Calculated properties

Rb2HgV2O7 in R-3m | r²SCAN | energy offset between the first and second valence bands 0.00 eV
AlRaSi5O2N7 in P1 | r²SCAN | energy offset between the first and second valence bands 0.58 eV
Cu8GeS6 in Pmn2_1 | r²SCAN | energy offset between the first and second valence bands 0.10 eV
CaCoNpO6 in P-31c | r2SCAN+U | energy offset between the first and second valence bands 0.00 eV
Pb2Cs2Br5F in Amm2 | r2SCAN+rVV10 | energy offset between the first and second valence bands 0.97 eV
C24H16O4 in C2 | r2SCAN+rVV10 | energy offset between the first and second valence bands 0.09 eV
vacancy-ordered double perovskite PdCs2Br6 | r2SCAN+rVV10 | energy offset between the first and second valence bands 0.00 eV
C7H15NO10Zn in P-1 | r2SCAN+rVV10 | energy offset between the first and second valence bands 0.01 eV
C13H10Cl2N2O in P-1 | r2SCAN+rVV10 | energy offset between the first and second valence bands 0.00 eV
LaSe2F in P-1 | r²SCAN | energy offset between the first and second valence bands 0.51 eV
CaMgZn2H8 in P-3 | r²SCAN | energy offset between the first and second valence bands 0.58 eV
C4H5N3O2 in P2_1/c | r2SCAN+rVV10 | energy offset between the first and second valence bands 0.00 eV
cotunnite-type SnCl2 in Pnma | r2SCAN+rVV10 | energy offset between the first and second valence bands 0.00 eV
Sr5Br8Cl2 in P4/n | r2SCAN+rVV10 | energy offset between the first and second valence bands 0.00 eV
InScBa2Te5 in Cmc2_1 | r2SCAN+rVV10 | energy offset between the first and second valence bands 0.01 eV
AlMg3Sb3 in Pnma | r²SCAN | energy offset between the first and second valence bands 0.04 eV
CaCO3 in P321 | r²SCAN | energy offset between the first and second valence bands 0.02 eV
Sc2ZrMoO8 in Cmmm | r²SCAN | energy offset between the first and second valence bands 0.39 eV
BiCdSrK2Sb in Pmc2_1 | r2SCAN+rVV10 | energy offset between the first and second valence bands 0.00 eV
CsKCuSb in Cmcm | r2SCAN+rVV10 | energy offset between the first and second valence bands 0.75 eV
Sr2Si2Se5 in P2_1/c | r2SCAN+rVV10 | energy offset between the first and second valence bands 0.00 eV
In2CuLiS4 in I-4 | r²SCAN | energy offset between the first and second valence bands 0.00 eV
CaLaON in Pbcm | r²SCAN | energy offset between the first and second valence bands 0.00 eV
SrLi2GeS4 in I-42m | r²SCAN | energy offset between the first and second valence bands 0.36 eV